Computed values

Compound	Symmetry	Theory	E$_{form}$ [eV atom⁻¹]
Pd$_{4}$Ni$_{4}$W$_{3}$	C2/m, #12	r2SCAN meta-GGA	-0.03